formula, system, functional, remark, nuclear quadrupole coupling constant C_Q of ¹⁷O [MHz]
low-density a-InGaZnO4 model with ρ = 5.24 g·cm⁻³, "O atom (bonded to 2 In and 1 Zn; 3.59 Å from the defect) at an O vacancy holding one H (charge +1; as H on metal; the missing O was bonded to 1 In and 2 Zn; nearest metals In at 1.9 Å, Zn at 2.2 Å, Zn at 2.3 Å, Zn at 3.3 Å and In at 4.1 Å)", HSE06 on r2SCAN geometries, such values missed their lab check; a learned potential made the glass; includes a lasting rearrangement of the glass, 2.59